## amorphous 66ZnO·25HfO2·9WO3
r²SCAN with HSE06's shift results
remark: a learned potential made the glass
calculated E_Tauc: 3.77 eV
refractive index at 633 nm: 2.039

## a-Ge13Sb9Te78
r²SCAN with HSE06's shift results
remark: a learned potential made the glass; this method failed a lab check: Tauc gap, between like materials
calculated E_Tauc: 0.499 eV

## a-Hf0.61Ba0.39O0.739N0.581
r²SCAN with HSE06's shift results
remark: a learned potential made the glass
calculated E_Tauc: 3.09 eV
refractive index at 633 nm: 2.219

## amorphous Si89Mg11 oxide
r²SCAN with HSE06's shift results
remark: a learned potential made the glass
calculated E_Tauc: 7.10 eV
refractive index at 633 nm: 1.485

## amorphous Si53Ca30Sr17 oxide
r²SCAN with HSE06's shift results
remark: a learned potential made the glass
calculated E_Tauc: 6.15 eV
refractive index at 633 nm: 1.626

## a-Hf0.4Si0.31Al0.29O1.326N0.353
r²SCAN with HSE06's shift results
remark: a learned potential made the glass
calculated E_Tauc: 4.40 eV
refractive index at 633 nm: 1.931

## amorphous 91.2HfO2·3.6Ta2O5·5.2SiO2
r²SCAN with HSE06's shift results
remark: a learned potential made the glass
calculated E_Tauc: 5.21 eV
refractive index at 633 nm: 2.086

## amorphous Si72Li28 oxide
r²SCAN with HSE06's shift results
remark: a learned potential made the glass
calculated E_Tauc: 7.07 eV
refractive index at 633 nm: 1.493

## a-Ge47Te29Se15S9
r²SCAN with HSE06's shift results
remark: a learned potential made the glass; this method failed a lab check: Tauc gap, between like materials
calculated E_Tauc: 0.532 eV

## a-Ge32As11Sb19Te38
r²SCAN with HSE06's shift results
remark: a learned potential made the glass; this method failed a lab check: Tauc gap, between like materials
calculated E_Tauc: 0.458 eV

## a-In7Ge27Te30Se36
r²SCAN with HSE06's shift results
remark: a learned potential made the glass; this method failed a lab check: Tauc gap, between like materials
calculated E_Tauc: 0.825 eV

## a-Si26Te12Se62
r²SCAN with HSE06's shift results
remark: a learned potential made the glass; this method failed a lab check: Tauc gap, between like materials
calculated E_Tauc: 1.47 eV

## amorphous Si53B47 oxynitride with 25% N
r²SCAN with HSE06's shift results
remark: a learned potential made the glass
calculated E_Tauc: 5.31 eV
refractive index at 633 nm: 1.592

## amorphous 58HfO2·38.3SiO2·3.6Al2O3
r²SCAN with HSE06's shift results
remark: a learned potential made the glass
calculated E_Tauc: 5.88 eV
refractive index at 633 nm: 1.825

## a-Hf0.82Sc0.18O1.296N0.409
r²SCAN with HSE06's shift results
remark: a learned potential made the glass
calculated E_Tauc: 3.72 eV
refractive index at 633 nm: 2.287

## amorphous 65.3Al2O3·34.7ZnO
r²SCAN with HSE06's shift results
remark: a learned potential made the glass
calculated E_Tauc: 4.51 eV
refractive index at 633 nm: 1.708